With r²SCAN, we obtain for intermetallic BaCuZn$_3$ in Cmcm, #63 a mean Ba Bader volume of 25.7 Å³, a mean Cu Bader volume of 16.3 Å³ and a mean Zn Bader volume of 18.9 Å³.

With r2SCAN+rVV10, we obtain for the actinium protactinium hafnium sulfide AcPaHfS$_6$ in P$\bar{3}$1c, #163 a NN Hf–S separation of 2.54 Å, a NN Pa–S separation of 2.63 Å and a NN Ac–S separation of 2.99 Å.

Calculations on L10 PtCo with r²SCAN yield a N(E$_F$) with SOC of 0.72 per eV per atom and an E$_{coh}$ (SOC) of 5.01 eV per atom.

Calculations on intermetallic SrNiAuSn$_2$ in P4/nmm, #129 with r²SCAN yield an ω$_p$ of 5.08 eV, a root-mean-square Fermi velocity of 7.33 ×10⁵ m/s, a ρ$_{0λ}$ product of 14.5 ×10⁻¹⁶ Ω m², a minimum unscreened plasma frequency of 4.61 eV, a ħω_p (max) of 5.30 eV and a resistivity–mean free path product along the best axis of 13.1 ×10⁻¹⁶ Ω m².

With r²SCAN, we obtain for RhBa$_2$OF$_6$ in Cc, #9 an electron effective mass for density of states calculations of 8.2 m₀, an effective DOS N$_c$ (T = 300 K) of 5.9e+20 per cm³, an energy separation to the next conduction band of the same spin of 1.54 eV, a hole effective mass of 1.0 m₀, a m*$_{DOS}$,h of 8.5 m₀ and a VB effective density of states at 300 K of 6.2e+20 per cm³.

With r²SCAN, we obtain for VW4Al in C2/m a V-site V$_{zz}$ of 3.97 ×10²¹ V/m², a η of the EFG at V of 0.40, a V NQCC (absolute value) of 4.99 MHz, a max. NQR freq. (V) of 1.05 MHz, an Al-site V$_{zz}$ of 0.10 ×10²¹ V/m² and a η of the EFG at Al of 0.69.

With r²SCAN, we obtain for the lanthanum gadolinium oxide La$_7$GdO$_{12}$ in I2$_1$2$_1$2$_1$, #24 a VB effective density of states at 300 K of 4.6e+20 per cm³, a separation of the two highest valence bands in the VBM spin channel of 0.00 eV and a separation of the valence-band edges of the two spin channels of 0.02 eV.

Calculations on RhNbO4 in I41md with r2SCAN shifted to the HSE06 gap yield a calculated optical absorption onset relative to E$_g$ of 0.12 eV, a lowest photon energy with direct absorption coefficient α$_{dir}$ ≥ 10 μm⁻¹ of 3.08 eV, a direct contribution to the absorption coefficient at 589 nm of 0.00 per μm and a photovoltaic efficiency limit of a 0.5 μm film from direct optical transitions of 9.5 %.

Calculations on Sc2SbSe in Pmma with r²SCAN yield a NN Sc–Sb separation of 2.86 Å and a NN Sc–Se separation of 2.86 Å.

With r2SCAN+U shifted to the HSE06 gap, we obtain for SrFePuO5 in C2/c a calculated optical absorption onset relative to E$_g$ of 0.16 eV, a lowest photon energy with direct absorption coefficient α$_{dir}$ ≥ 10 μm⁻¹ of 3.55 eV, a direct contribution to the absorption coefficient at 589 nm of 0.00 per μm and a photovoltaic efficiency limit of a 0.5 μm film from direct optical transitions of 5.5 %.

With r2SCAN + spin-orbit coupling, we obtain for C$_{22}$H$_{10}$F$_6$ in P2$_1$/c, #14 a SOC-induced valence-band spin splitting of 0.00 meV, a k-linear spin-splitting coefficient of the valence band of 0.00 eV Å, a spin-orbit-induced spin splitting in the conduction band of 0.00 meV and a conduction-band spin-splitting constant α of 0.00 eV Å.

With r2SCAN+rVV10, we obtain for Ru-99 Moessbauer spectrometry of thallium ruthenium oxide TlRuO$_3$ in R$\bar{3}$, #148 a Ru isomer shift relative to Ru metal of 0.00 mm/s, a nuclear quadrupole coupling constant of ruthenium of 0.45 mm/s, a Ru-site V$_{zz}$ of 5.83 ×10²¹ V/m² and a η of the EFG at Ru of 0.00.

Calculations on intermetallic La$_2$Cu$_2$Ag in Cmmm, #65 with r²SCAN yield a ΔE$_f$ of -0.22 eV per atom.

With r²SCAN, we obtain for intermetallic MoZn$_5$Al$_8$ in I$\bar{4}$m2, #119 a resistivity–mean free path product along the worst axis of 25.4 ×10⁻¹⁶ Ω m².

With r2SCAN+U, we obtain for Co$_2$CrTi$_3$P$_6$O$_{24}$ in R3, #146 a Cr-site V$_{zz}$ of 0.63 ×10²¹ V/m², a η of the EFG at Cr of 0.39, a Cr NQCC (absolute value) of 2.27 MHz and a max. NQR freq. (Cr) of 1.17 MHz.

With r²SCAN, we obtain for intermetallic BaRhPdIn$_2$ in P4/nmm, #129 a resistivity–mean free path product along the worst axis of 26.7 ×10⁻¹⁶ Ω m².